Simulation summary

1. gaseous GeH2MeCl⁺, doublet, cation of: chloro(methyl)germane: ωB97X-D3(BJ) H-Ge-H angle 124 degrees